Simulation summary

## ordered PbSnSe0.5STe0.5 (Pmmm, #47)
PBEsol results
highest zone-centre vibration of the computed cell: 212.2 cm⁻¹

## GaAlIn2NSb3 (Pmm2, #25)
r2SCAN results
highest zone-centre vibration of the computed cell: 496.7 cm⁻¹

## ordered Zn0.5Hg0.5O (C2/c, #15)
r2SCAN results
highest zone-centre vibration of the computed cell: 615.4 cm⁻¹

## BiMg2N3 (Cmc21, #36)
PBEsol results
highest zone-centre vibration of the computed cell: 620.4 cm⁻¹

## GeSeSO8 (Cm, #8)
HSE06+D3 results
remark: doubtful: it relaxed to a cell whose proportions differ from the given one's by over 8%
highest zone-centre vibration of the computed cell: 1384 cm⁻¹
energy of mixing from GeS2O8 and GeSe2O8 in the C2/m structure: 2.577 meV/atom

## GaAlO3 (Cmc21, #36)
SevenNet-l3i5+D3(BJ) (machine-learned potential) results
highest zone-centre vibration of the computed cell: 764.6 cm⁻¹

## Ta2SrS4O2 (C2, #5)
MACE-MPA-0 (machine-learned potential) results
highest zone-centre vibration of the computed cell: 572.4 cm⁻¹

## AcSr2NaTe2Se2 (P2/m, #10)
r2SCAN results
highest zone-centre vibration of the computed cell: 174.5 cm⁻¹
energy of mixing from NaSr2AcTe4 and NaSr2AcSe4 in the P2/m structure: 10.02 meV/atom